Computed values

With r2SCAN ΔSCF on r2SCAN+rVV10 geometries, we obtain for a surface O atom (bonded to 3 La, and to Al of the adsorbate; 0.4 Å below the adsorbate-free surface's top heavy atom) beside the adsorbed product of the step O-H* + O-AlMe2* → (O)2AlMe* + CH4 (earlier: AlMe3 monomer binds at O-H and loses Me as CH4) on (0001) face of hexagonal-phase La2O3 after hydroxylation, with OH at an areal density of 10.0 nm⁻² (coverage 0.83 × 10¹⁴ cm⁻²) (remark: its lab check passed, but had no case like this; one of several forms of this termination; the surface is metastable, as it has a lower form; the substrate's O line converged slowly; the product may have lower forms) an O 1s XPS shift due to initial-state effects, measured from the substrate's own peak of 0.03 eV. With r2SCAN ΔSCF on r2SCAN+rVV10 geometries, we obtain for a surface O atom (bonded to 4 Mg, and to N of the adsorbate; 0.6 Å above the adsorbate-free surface's top heavy atom) beside reacted NF3 (split into FN (on Mg and O) and 2 × F (on Mg)) on pristine MgO(100) (coverage 0.71 × 10¹⁴ cm⁻²) (remark: its lab check passed, but had no case like this; other products may be lower) an O 1s XPS shift due to initial-state effects, measured from the substrate's own peak of 5.13 eV. With r2SCAN ΔSCF on r2SCAN+rVV10 geometries, we obtain for an O atom (in C13H17HfO; bonded to C and Hf) of reacted Hf(MeCp)2Me(OMe) (split into C13H17HfO (on O) and CH3 (on Cu)) on pristine Cu2O(111) (coverage 0.81 × 10¹⁴ cm⁻²) (remark: not checked against measurements; another termination may be more stable; the surface is metastable, as it has a lower form; includes a rearrangement of the slab; other products may be lower) an initial-state part of the O 1s shift (relative to O bonded to C and Hf in gaseous Hf(MeCp)2Me(OMe)) of 1.44 eV. With r2SCAN ΔSCF on r2SCAN+rVV10 geometries, we obtain for an O atom (in C11H10Co2O5; bonded to C; one of 5 alike) of the adsorbed product of the step CCTBA → CO* + C11H10Co2O5* (CCTBA dissociates at its Co-C bond) on clean α-Al2O3(0001) surface (coverage 0.73 × 10¹⁴ cm⁻²) (remark: its lab check passed, but had no case like this; the product may have lower forms) an O 1s XPS shift due to initial-state effects, measured from the substrate's own peak of 3.19 eV. Calculations on an O atom (in C3H9O4Si; bonded to O and Si; accepting an H bond from O) of the adsorbed product of the step O-SiHMe(OEt)* + O3 → O-SiMe(OEt)(OOOH)* (earlier: SiHMe(OEt)2 binds at O-H and loses OEt as EtOH) on (101) surface of α-cristobalite SiO2 with a single-silanol density of 4.9 nm⁻² (coverage 0.61 × 10¹⁴ cm⁻²) with r2SCAN ΔSCF on r2SCAN+rVV10 geometries (remark: its lab check passed, but had no case like this; the product may have lower forms) yield an O 1s XPS shift due to initial-state effects, measured from the substrate's own peak of 1.41 eV. With r2SCAN ΔSCF on r2SCAN+rVV10 geometries, we obtain for an O atom (in C5H13O2Si; bonded to C and Si; one of 2 alike) of the adsorbed product of the step N-H* + Si(nPr)(OMe)3 → N-Si(nPr)(OMe)2* + MeOH on β-Si3N4 (0001) with surface densities of 6.0 nm⁻² for NH2 and 6.0 nm⁻² for NH (coverage 0.67 × 10¹⁴ cm⁻²) (remark: not checked against measurements; the product may have lower forms) an initial-state part of the O 1s shift (relative to O bonded to C and Si in gaseous Si(nPr)(OMe)3) of -0.43 eV.